Computed values

gas-phase dissociative electron attachment e⁻ + Ga(acac) → Ga⁻ + acac, acac: acetylacetonato / CCSD(T)//ωB97X-D3(BJ) (remark: not checked against measurements; an atom's spin-orbit lowering may be too small) / thermodynamic threshold (T = 0 K) 4.07 eV
gas-phase dissociative electron attachment e⁻ + YCp3 → YCp2 + Cp⁻ / B2GP-PLYP-D3(BJ)//ωB97X-D3(BJ) (remark: not checked against measurements) / thermodynamic threshold (T = 0 K) 2.41 eV
dissociation of an isolated WOI$_2$ molecule into WI$_2$ and O⁻ upon capture of a free electron / PBE0-D3(BJ)//ωB97X-D3(BJ) (remark: not checked against measurements) / thermodynamic threshold (T = 0 K) 6.09 eV
gas-phase EI fragmentation Co(O$_2$CH) + e⁻ → [O$_2$CH]⁺ (rearrangement ion) + Co + 2e⁻ / PBE0-D3(BJ)//ωB97X-D3(BJ) (remark: not checked against measurements) / thermodynamic threshold (T = 0 K) 11.39 eV
dissociative electron ionisation of an isolated SeHBr molecule into SeBr⁺, atomic hydrogen and 2 outgoing electrons / CCSD(T)//ωB97X-D3(BJ) (remark: not checked against measurements) / thermodynamic threshold (T = 0 K) 12.11 eV
gas-phase reaction e + As(O)H → AsH + O⁺ + 2e / r2SCAN-D4//ωB97X-D3(BJ) (remark: not checked against measurements) / thermodynamic threshold (T = 0 K) 18.25 eV
the gas-phase dissociative electron attachment e⁻ + Ir(thd)(CO)2 → Ir(thd)(CO)⁻ + CO, thd: 2,2,6,6-tetramethyl-3,5-heptanedionato / B2GP-PLYP-D3(BJ)//ωB97X-D3(BJ) (remark: not checked against measurements) / thermodynamic threshold (T = 0 K) 1.39 eV
the gas-phase dissociative electron attachment e⁻ + TiH3Cl → TiH3⁻ + Cl / PBE0-D3(BJ)//ωB97X-D3(BJ) (remark: not checked against measurements) / thermodynamic threshold (T = 0 K) 3.21 eV
gas-phase dissociative ionization e⁻ + Ir(MeCp)(CO)2 → Ir(MeCp)(CO)⁺ + CO + 2 e⁻ / PBE0-D3(BJ)//ωB97X-D3(BJ) (remark: not checked against measurements) / thermodynamic threshold (T = 0 K) 9.82 eV
gas-phase dissociative ionization e⁻ + GaMe2(NHtBu) → GaMe2 + NHtBu⁺ (rearranged) + 2 e⁻ / ωB97M-V//ωB97X-D3(BJ) (remark: not checked against measurements) / thermodynamic threshold (T = 0 K) 8.60 eV
gas-phase DEA channel RuF₃(OH) + e⁻ → RuF₃ + OH⁻ / CCSD(T)//ωB97X-D3(BJ) (remark: not checked against measurements; a ground state's spin is unsure) / thermodynamic threshold (T = 0 K) 1.01 eV
H atom elimination from MoHCl$_4$ upon gas-phase electron capture to leave the MoCl$_4$⁻ anion / PBE0-D3(BJ)//ωB97X-D3(BJ) (remark: not checked against measurements) / thermodynamic threshold (T = 0 K) -1.47 eV
gas-phase reaction e + TaCl$_5$(AsH$_3$) → TaCl$_4$(AsH$_3$) + Cl⁺ + 2e / ωB97M-V//ωB97X-D3(BJ) (remark: not checked against measurements) / thermodynamic threshold (T = 0 K) 16.54 eV
the gas-phase dissociative ionization e⁻ + ReOF5 → ReF5⁺ + O + 2 e⁻ / B2GP-PLYP-D3(BJ)//ωB97X-D3(BJ) (remark: not checked against measurements) / thermodynamic threshold (T = 0 K) 15.57 eV
gas-phase dissociative electron attachment e⁻ + IrMe(CO) → Ir(CO)⁻ + CH3 / r2SCAN-D4//ωB97X-D3(BJ) (remark: not checked against measurements) / thermodynamic threshold (T = 0 K) 1.08 eV
gas-phase DEA reaction e⁻ + CrH → Cr + H⁻ / ωB97M-V//ωB97X-D3(BJ) (remark: not checked against measurements) / thermodynamic threshold (T = 0 K) 1.49 eV
gas-phase ion-pair process e⁻ + AlH(NCO) → AlH⁺ + NCO⁻ + e⁻ / PBE0-D3(BJ)//ωB97X-D3(BJ) (remark: not checked against measurements) / thermodynamic threshold (T = 0 K) 8.63 eV
electron-impact ion-pair formation of Si⁺ and S⁻ from gas-phase SiS / B2GP-PLYP-D3(BJ)//ωB97X-D3(BJ) (remark: not checked against measurements) / thermodynamic threshold (T = 0 K) 12.18 eV
the gas-phase ion-pair formation e⁻ + Si(nPr) → Si⁻ + nPr⁺ (rearranged) + e⁻ / ωB97M-V//ωB97X-D3(BJ) (remark: not checked against measurements) / thermodynamic threshold (T = 0 K) 8.67 eV
gas-phase dissociative electron attachment e⁻ + V(vinyl)Cl3 → V(vinyl)Cl2 + Cl⁻ / r2SCAN-D4//ωB97X-D3(BJ) (remark: not checked against measurements) / thermodynamic threshold (T = 0 K) 0.00 eV
gas-phase dissociative ionization e⁻ + BMe2(NHtBu) → BMe2⁺ + NHtBu + 2 e⁻ / PBE0-D3(BJ)//ωB97X-D3(BJ) (remark: not checked against measurements) / thermodynamic threshold (T = 0 K) 11.41 eV
the gas-phase dissociative electron attachment e⁻ + SnF3 → SnF2 + F⁻ / PBE0-D3(BJ)//ωB97X-D3(BJ) (remark: not checked against measurements) / thermodynamic threshold (T = 0 K) -0.66 eV
the gas-phase dissociative ionization e⁻ + NS → N + S⁺ + 2 e⁻ / PBE0-D3(BJ)//ωB97X-D3(BJ) (remark: not checked against measurements) / thermodynamic threshold (T = 0 K) 15.20 eV
gas-phase dissociative ionization e⁻ + SiH2(NEt2) → SiH(NEt2) + H⁺ + 2 e⁻ / r2SCAN-D4//ωB97X-D3(BJ) (remark: not checked against measurements) / thermodynamic threshold (T = 0 K) 15.95 eV